Simulation summary

A sheet of monoclinic gallium telluride (1-layer-thick film) was studied in PBE+rVV10L, where its EA equals 3.6 eV.

Within PBE+D3(BJ), a sheet of In3Se2S (#8) (2-layer) is found to have an EA of 4.6 eV.

Within r2SCAN+rVV10, a sheet of ordered Sn0.25Ge0.75Se (#11) (2-layer) is found to have an EA of 3.7 eV.

Within HSE, the (001) facet of CaCl2-type calcium bromide (#58) (film 4.3 angstroms in thickness) is found to have an EA of 2.2 eV.

Within LDA, a sheet of HfZrSeO5 (remark: doubtful) is found to have an EA of 4.3 eV.

The (11-20) facet of Li4PCl (#166) (film 4.2 angstroms in thickness) was studied in PBE0@PBE, where its EA equals 1.7 eV.

Within LDA, the (11-20) facet of Hg3S2Te (#156) (film 4.3 angstroms in thickness) is found to have an EA of 4.3 eV.

A sheet of AlGaSeS was studied in GGA-PBE, where its EA equals 3.8 eV.